Simulation summary

r2SCAN shifted to the HSE06 gap+SOC gives Cs8Bi2Te (Immm) a refractive index at long wavelengths of 2.63, an electronic permittivity of 6.90, a refractive index at 589 nm of 3.11, a birefringence at long wavelengths of 0.080, a birefringence at 589 nm of 0.338 and an onset of direct absorption at 1 per μm of 0.95 eV.
r2SCAN+U predicts that Ba4Mn3CmO12 (C2/m) has a largest spin moment within a sphere of 5.44 μB.
r2SCAN meta-GGA predicts that Y5As4S (I4/m) has a band centre from the Fermi level (filled shells, S 3p) of -4.86 eV.
r2SCAN+rVV10 gives Y8Pt3PTe4 (R-3m) a plasma frequency of 2.06 eV, a rms Fermi velocity of 2.38 ×10⁵ m/s, a resistivity times mean free path of 31.3 ×10⁻¹⁶ Ω m², a lowest plasma frequency of 1.72 eV, a highest plasma frequency of 2.60 eV and a resistivity times mean free path along best axis of 22.9 ×10⁻¹⁶ Ω m².
Experimentally, Na3Sb (α, P63/mmc) has a band gap of 1.1 eV. HSE06 hybrid DFT predicts that cubic Na3Sb (Fm-3m) has a computed band gap of 1.15 eV.
HSE06 hybrid DFT predicts that FrCoTaO2F4 (C2) has a sizes of the largest moments within atomic spheres (Co) of 2.63 μB.
r2SCAN+rVV10 predicts that Sr2Pd3PtBi4 (P-4m2) has an electrons per atom (filled shells, Pd 4d) of 9.4, a band centre from the Fermi level (filled shells, Pd 4d) of -3.09 eV, an electrons per atom (filled shells, Pt 5d) of 9.2, a band centre from the Fermi level (filled shells, Pt 5d) of -3.07 eV, an electrons per atom (filled shells, Bi 6s) of 1.8 and a band centre from the Fermi level (filled shells, Bi 6s) of -11.28 eV.
r2SCAN+rVV10 gives AsHS2 (Pna21) a distance to the next valence band of 0.00 eV.
r2SCAN meta-GGA gives Ba3PtGe3 (C2/m) a nearest neighbours (Pt–Ge) of 2.51 Å, a nearest neighbours (Ge–Ge) of 2.64 Å and a nearest neighbours (Ba–Ge) of 3.31 Å.
r2SCAN meta-GGA gives Sr2Al3Ge (P-6m2) a computed band gap of 0.00 eV.
r2SCAN+rVV10 gives Tl2BeSnS4 (I-4) an electron density of states mass of 5.4 m_e, an effective density of conduction states at 300 K of 3.1e+20 per cm³, a distance to the next conduction band of 0.26 eV, a hole mass of 0.57 m_e, a hole density of states mass of 0.88 m_e and an effective density of valence states at 300 K of 2.1e+19 per cm³.
r2SCAN meta-GGA gives β-BaZn2As2 (I4/mmm) an interband onset of 0.62 eV, a sunlight absorbed by an opaque piece of 63 %, a daylight through a 10 nm film of 40 %, a width of hyperbolic range of 0.00 eV and a mean interband ε2 from 800 to 2500 nm of 1.4.
r2SCAN+rVV10 gives Sc4ZrSb5 (Immm) a mean Bader basin volume (Sc) of 12.2 Å³, a mean Bader basin volume (Zr) of 16.2 Å³ and a mean Bader basin volume (Sb) of 37.0 Å³.
r2SCAN meta-GGA gives SrAg4Al4 (I4/m) an elastic constant (C16) of 7.2 GPa.
r2SCAN meta-GGA gives Sr2Pd4BiAs3 (P-4m2) a resistivity times mean free path along worst axis of 30.8 ×10⁻¹⁶ Ω m².
r2SCAN+U gives MgCrP2O7 (P-1) an other spins edge below the valence band top of 2.33 eV and an other spins edge above the conduction band bottom of 1.25 eV.